Simulation summary

With PBE0, we obtain for Mg on Hf's site next to a vacancy of O in HfO2 (space group Pca21) a binding energy for Mg_Hf⁻² + V_O⁺² -> (Mg_Hf–V_O)⁰ (> 0 is attractive) of 1.60 eV, a binding energy for Mg_Hf⁻² + V_O⁺¹ -> (Mg_Hf–V_O)⁻¹ (> 0 is attractive) of 0.83 eV, a binding energy for Mg_Hf⁻² + V_O⁰ -> (Mg_Hf–V_O)⁻² (> 0 is attractive) of 0.09 eV and a binding energy for Mg_Hf⁻² + V_O⁻² -> (Mg_Hf–V_O)⁻⁴ (> 0 is attractive) of -0.44 eV.
With r2SCAN with HSE06 band edges, we obtain for a Co_Hf center in HfAs₂O₇ (space group P2₁/c) (remark: further charges may be stable) a (+1/0) charge transition level above the VBM of 1.01 eV, a (+1/0) charge transition level below the CBM of 5.23 eV, a (0/−1) charge transition level above the VBM of 2.20 eV, a (0/−1) charge transition level below the CBM of 4.05 eV, a (−1/−2) charge transition level above the VBM of 3.72 eV and a (−1/−2) charge transition level below the CBM of 2.53 eV.